Simulation summary

Cr3Se4 (No. 2), +1.5% biaxial strain in the (001) plane
functional: HISS
magnetic moment: 0.00 Bohr magnetons per atom

Rb3AlF6 (I4/mmm), on the lattice of Cs3AlF6
functional: hybrid DFT (HSE06)
computed minimum direct band gap: 6.951 eV

Al8PAs3Sb4 (No. 5), +0.75% uniaxial strain along [010]
functional: optB88-vdW
directional harmonic mean hole mass ⟨1/mh*⟩⁻¹: 0.308 m_0

In4NSb3 (No. 160)
functional: DFT-PBEsol
electronic density of states near the Fermi level (within about 0.2 eV): 0.196 states/eV per atom

La2Y3LuO9 (No. 156)
functional: AM05
remark: doubtful
directional harmonic mean hole mass ⟨1/mh*⟩⁻¹: 6.768 m_0

GeW4Se10 (No. 164)
functional: hybrid DFT (HSE06)
computed Eg: 0.00 eV

NiGeS3 (No. 162)
functional: PET-OMat-S (machine-learned potential)
remark: doubtful: it includes the strain energy of another functional's geometry
ΔEf: -0.17 eV/atom

C2H4N2O2 (P21/c), at 3 GPa
functional: HLE17
computed minimum direct band gap: 4.110 eV

Hf2TiPd2Ni2Sb4 (Pm), at 4 GPa
functional: DFT-PBEsol
electronic density of states near the Fermi level (within about 0.4 eV): 0.405 states/eV per atom

W2V2STe7 (No. 156), -2% biaxial strain in the (0001) plane
functional: r2SCAN+rVV10
electronic density of states near the Fermi level (within about 0.4 eV): 0.221 states/eV per atom
spin polarisation in the vicinity of the Fermi level: -18.92 %
max. atomic spin moment ms: 1.143 μB
strain energy: 10.41 meV per atom
average in-plane stress (tensile positive): -3.382 GPa

TlGaSSe (No. 186), +3.6% uniaxial strain along [11-20]
functional: SCAN0
computed Eg: 1.47 eV

Ba2CuO2ClBr (I4mm)
functional: GAM
volume: 22.7 Å³ per atom